DFT results

| Compound | System | Functional | Remark | Stable charge across the gap of Si0.75Ge0.25 [e] |
|---|---|---|---|---|
| O vacancy with added 2 H near the interface of SiO2 on Si0.75Ge0.25(001) strained to Si | 0.3 Å deep in Si0.75Ge0.25, measured from interface 1 | TASK | one site in one model; shallow levels aren't counted | 0.00 |